formula	symmetry	method	density of states within about 0.2 eV of the Fermi energy [states/eV per atom]	spin polarization near the Fermi level [%]	maximum spin magnetic moment on a single atom [μB]
PuOs2Si2	I4/mmm	mBEEF	1.373	57.82	5.151